{"formula": "zincblende AlAs", "xc": "r2SCAN", "bulk modulus B0 [GPa]": 76, "observed": "bulk modulus 78 GPa (cubic)"}